Computed values

Task: estimate the vdW-DF-cx result for AlGaHgTe3Se (space group #1) (remark: doubtful: it includes the strain energy of another functional's geometry).
Answer: excess enthalpy over a mechanical mixture of I-4 HgGaAlTe4 and I-4 HgGaAlSe4 7.166 meV atom⁻¹